First-principles data

When Ga lattice diffusion in face-centred cubic Cu is calculated with RPBE (remark: the same calculation in r2SCAN missed its lab check), the Ea (diffusion, incl. any defect formation) is 1.61 eV.